Computed values

The reaction MoOCl(μ-O)* + H2 → MoHO(μ-O)* + HCl on Si(100)-(2×1), with one H on each dimer atom, carrying the product of Si-H* + MoO2Cl2 → Si-MoO2Cl* + HCl (with one of its O inserted into a bond of the surface) (A = 1.18 nm² per cell) was studied in r2SCAN+rVV10 (remark: the precursor's own reaction is doubtful), where its d_Mo-H (new bond, product state) equals 1.73 Å.